{"compound": "SrO2 (strontium peroxide)", "space_group": "Immm", "method": "PBEsol+D3(BJ)", "calculated smallest direct gap [eV]": 2.169}